Crystal & Case & Method & Density of states within about 0.2 eV of the Fermi level [states/eV per atom] & Spin polarisation near the Fermi level [%] & Largest spin moment on one atom [μB] \\
\hline
CrAl$_4$ intermetallic & (101) surface slab, about 12 Å thick ({215} on the underlying tetragonal axes), with Ga for the outermost Al & HSEsol & 0.368 & -25.22 & 3.502 \\